Simulation summary

Calculations on Sn2GeSi (space group P3m1) (+2% uniaxial strain along [0001]) with LDA (remark: doubtful) yield an E_strained − E_unstrained of 3.472 meV per atom.

With non-SCC DFTB (tight binding), we obtain for alpha-quartz SiO2 (space group P3221) (+2.4% biaxial strain in the (0001) plane) an E_strained − E_unstrained of 3.235 meV per atom and an average in-plane normal stress (+ tensile, − compressive) of 1.668 GPa.

Calculations on Mg5Hg3S4Se4 (space group R3m) (under biaxial strain of -1.5% in the (0001) plane) with PBE yield an E_strained − E_unstrained of 3.284 meV per atom and an average in-plane normal stress (+ tensile, − compressive) of -1.305 GPa.

With rigid-ion Morse (force field), we obtain for Cr2O3 (space group R-3c) (-2.25% strain along [0001], no Poisson relaxation) an E_strained − E_unstrained of 5.575 meV per atom and an applied uniaxial stress (σ > 0 for tension) of -8.156 GPa.

Calculations on SnGe3O8 (space group C2/m) (under biaxial strain of +1% in the (001) plane) with SevenNet-0 (machine-learned potential) yield an E_strained − E_unstrained of 2.041 meV per atom and an average in-plane normal stress (+ tensile, − compressive) of 3.139 GPa.

With MACE-MPA-0 (machine-learned potential), we obtain for Bi4O4SeTe (space group C2/m) (ε_[001] = +1.5%, uniaxial) an E_strained − E_unstrained of 1.249 meV per atom and an applied uniaxial stress (σ > 0 for tension) of 1.356 GPa.

With PBE+D3(BJ), we obtain for β-In2Se3 (under biaxial strain of -1.5% in the (0001) plane) an E_strained − E_unstrained of 4.270 meV per atom and an average in-plane normal stress (+ tensile, − compressive) of -1.759 GPa.

Calculations on SnO2 (space group I4/m) (ε_[001] = -1.6%, uniaxial) with PET-OMat-S (machine-learned potential) yield an E_strained − E_unstrained of 2.968 meV per atom and an applied uniaxial stress (σ > 0 for tension) of -3.792 GPa.

With PET-OMAD-S (machine-learned potential), we obtain for Ti3MoN2 (space group Imm2) (under biaxial strain of -2% in the (001) plane) an E_strained − E_unstrained of 13.31 meV per atom and an average in-plane normal stress (+ tensile, − compressive) of -9.177 GPa.

With rSCAN, we obtain for PdAuSn8 (space group C222) (+1.6% equibiaxial strain in (010), other strain components zero) (remark: doubtful) an E_strained − E_unstrained of 5.169 meV per atom.

Calculations on CdHgZnS3 (space group P3m1) (under biaxial strain of -2% in the (0001) plane) with PET-MAD-S 1.6 (machine-learned potential) yield an E_strained − E_unstrained of 5.814 meV per atom and an average in-plane normal stress (+ tensile, − compressive) of -1.995 GPa.

With SevenNet-0 (machine-learned potential), we obtain for a sheet of HfZr2S6 (+1.5% uniaxial strain in its plane, at right angles to a shortest lattice vector) an E_strained − E_unstrained of 1.598 meV per atom and a σ2D (uniaxial, tensile positive) of 0.863 N/m.

Calculations on SnSiO4 (space group C2) (+1.5% uniaxial strain along [010]) with MACE-MPA-0 (machine-learned potential) yield an E_strained − E_unstrained of 0.716 meV per atom and an applied uniaxial stress (σ > 0 for tension) of 0.838 GPa.

With PBE+D3(BJ), we obtain for Sn3GeSi2N8 (space group Pm) (under biaxial strain of +0.8% in the (010) plane) an E_strained − E_unstrained of 1.751 meV per atom and an average in-plane normal stress (+ tensile, − compressive) of 2.393 GPa.

With PBE, we obtain for rhombohedral BaTiO3 (space group R3m) (+2% uniaxial strain along [0001]) an E_strained − E_unstrained of 2.783 meV per atom and an applied uniaxial stress (σ > 0 for tension) of 3.489 GPa.

With PET-OMat-S (machine-learned potential), we obtain for VCo3N (space group Pm-3m) (under biaxial strain of +1.5% in the (001) plane) an E_strained − E_unstrained of 6.439 meV per atom and an average in-plane normal stress (+ tensile, − compressive) of 6.243 GPa.

Calculations on AlZr2NbO8 (space group I-4) (-2% uniaxial strain along [001]) with CHGNet 0.3.0 (machine-learned potential) yield an E_strained − E_unstrained of 3.071 meV per atom and an applied uniaxial stress (σ > 0 for tension) of -4.400 GPa.

With SevenNet-0 (machine-learned potential), we obtain for CdMgS2 (space group R3m) (+0.5% biaxial strain in the (0001) plane) an E_strained − E_unstrained of 0.365 meV per atom and an average in-plane normal stress (+ tensile, − compressive) of 0.475 GPa.

Calculations on brookite (TiO2) (under biaxial strain of +2.4% in the (001) plane) with rigid-ion Morse (force field) yield an E_strained − E_unstrained of 13.87 meV per atom and an average in-plane normal stress (+ tensile, − compressive) of 8.370 GPa.

Calculations on α-Ga2O3 (under biaxial strain of -1% in the (0001) plane) with GFN1-xTB (tight binding) yield an E_strained − E_unstrained of 1.958 meV per atom and an average in-plane normal stress (+ tensile, − compressive) of -3.063 GPa.

With EDIP (force field), we obtain for 4H-SiC (under biaxial strain of +1% in the (11-20) plane) an E_strained − E_unstrained of 3.153 meV per atom and an average in-plane normal stress (+ tensile, − compressive) of 4.815 GPa.

With MS2, we obtain for SnSi7 (space group P-43m) (+1% equibiaxial strain in (001), other strain components zero) an E_strained − E_unstrained of 2.770 meV per atom and an average in-plane normal stress (+ tensile, − compressive) of 2.047 GPa.

Calculations on Cu2H2OS (space group Pm) (+0.8% biaxial strain in the (001) plane) with PBE yield an E_strained − E_unstrained of 0.198 meV per atom and an average in-plane normal stress (+ tensile, − compressive) of 0.417 GPa.

Calculations on GeSi3 (space group R3m) (+4.5% equibiaxial strain in (0001), other strain components zero) with PBE yield an E_strained − E_unstrained of 50.47 meV per atom and an average in-plane normal stress (+ tensile, − compressive) of 7.611 GPa.